Compound & Case & Method & Remark & Zinc-67 quadrupolar coupling C_Q [MHz] \\
\hline
low-density amorphous structure of InGaZnO4 at 5.24 grams per cubic centimetre & Zn atom (bonded to 4 O at 1.88 to 2.36 Å), defect-free, quenched sample 3 & LAK on r2SCAN geometries & such values missed their lab check; a learned potential made the glass & 33.9 \\